Simulation summary

Compound	Space group	System	Functional	Remark	Result	expt.
ZrSnS4	P2/m	-	PET-OMat-S+D3(BJ) (machine-learned potential)	-	bulk modulus 40 GPa	-
Cu2Zn	Cmcm, No. 63	(001)-oriented surface, 3.7 Å film	DFT-PBEsol	-	surface energy 1.58 J m⁻²	-
WSSe	R3m, No. 160	free-standing 2D crystal, 2 layers	PBE+D3(BJ)	-	energy of cleavage 0.63 J m⁻²	-
TiNb2CN2	Imm2, No. 44	(010)-oriented surface, 6.5 Å film	DFT-PBEsol	-	WF 3.15 eV	-
HfSSe	P3m1	sheet, 3 layers	DFT-PBE	doubtful	conduction band minimum below the vacuum level 5.16 eV	-
wurtzite zinc oxide	P63mc, No. 186	(10-10)-oriented surface, 11.4 Å film	DFT-PBE	-	surface energy 0.86 J m⁻²	-
Zn2SnGeO6	R3, No. 146	neutral Zn on the Ge site, 40-atom cell	DFT-PBE	-	M_tot per cell 1.997 Bohr magnetons; largest atomic spin magnetic moment 0.144 Bohr magnetons	-
WMoTe2S2	-	free-standing 2D crystal	DFT (LDA)	-	conduction band minimum below the vacuum level 3.99 eV	-
TaVC	P3m1, No. 156	(11-20)-oriented surface, 6.0 Å film	DFT-PBEsol	-	WF 3.64 eV	-
Ti2CuAl	Pmmm, No. 47	(110)-oriented surface, 6.9 Å film	DFT (r2SCAN)	-	WF 4.32 eV	-
NaAgO	F-43m, No. 216	(110)-oriented surface, 6.0 Å film	PBE+D3(BJ)	-	ionization potential 3.96 eV	-
InAlN2	Pna21, No. 33	(100)-oriented surface, 11.5 Å film	DFT-PBE	-	calculated smallest direct gap 1.089 eV	Al0.5In0.5N (alloy, wurtzite, P63mc): optical gap = 2.56 eV (film, sputtered on sapphire, degenerate n-type 10^20-10^21 cm-3, Burstein-Moss shifted)
In4Se3S	P3m1	neutral S vacancy, 32-atom cell, from the pure elements	PBE+D3(BJ)	-	defect formation energy 2.68 eV	-
iron palladium	R-3m, No. 166	(11-20)-oriented surface, 4.0 Å film	DFT-PBE	-	net magnetization 1.68 Bohr magnetons per atom	-
Zr3Ag	Pm-3m, No. 221	neutral Zr vacancy defect (site 2 of 2), 32-atom cell, Zr-rich	DFT (r2SCAN)	-	defect formation energy 1.73 eV	-
InGaSeTe	P3m1, No. 156	substitutional P on the Te site (next to 3 In), 25% P	hybrid DFT (HSE06)	doubtful	M_tot per cell 0.125 Bohr magnetons; largest atomic spin magnetic moment 0.066 Bohr magnetons	-